Calculated properties

r²SCAN+rVV10 predicts that the ZrO₂(210) (polar orthorhombic hafnia type)–Fe(110) interface has a spacing of 1.48 Å.
r²SCAN+rVV10 gives Cu(001) on LiNbO3(11−20) (lithium niobate structure) a spacing of 1.66 Å.
r²SCAN+rVV10 predicts that the fluorite-type BaF₂(111)–Ni(111) interface has a spacing of 2.22 Å.
r²SCAN+rVV10 predicts that the lithium niobate-type LiTaO₃(101̄0)–Tl(0001) interface has a spacing of 2.03 Å.
r²SCAN+rVV10 gives Ni(001) on Al2O3(100) (β-gallia structure) a spacing of 2.16 Å.
r²SCAN+rVV10 predicts that the ZrO₂(001) (tetragonal zirconia type)–Mo(110) interface has a spacing of 1.46 Å.
r²SCAN+rVV10 gives the rhombohedral oxyfluoride-type YOF(0001)–CuAu(101) interface a spacing of 2.47 Å.
r²SCAN+rVV10 predicts that the anti-anatase-type Mo₂N(001)–RuAl(110) interface has a spacing of 2.33 Å.